1. trigonal Br6CsPbY (space group No. 149): r2SCAN+rVV10 energy above hull (E_hull) 47 meV atom⁻¹, cohesive energy per atom 3.65 eV atom⁻¹, density 4.05 g/cm3, DFT+SOC formation energy -1.717 eV atom⁻¹